First-principles data

rev-vdW-DF2 run on IrCl(CO)3 on B/Ir(111) at an B precoverage of 21.3 atoms/nm², 1.03 nm² cell (remark: the surface itself rearranges; an adsorbed state may be short-lived; the search may have missed a lower arrangement of the layer) finished: d(Ir_ads–B_surf), shortest = 2.19 Å, d(C_ads–B_surf), shortest = 1.55 Å, d(O_ads–B_surf), shortest = 1.45 Å, max. Ir-C bond length (adsorbate) = 2.03 Å, max. C-O bond length (adsorbate) = 1.32 Å, intra-adsorbate Ir–Cl bond length = 2.48 Å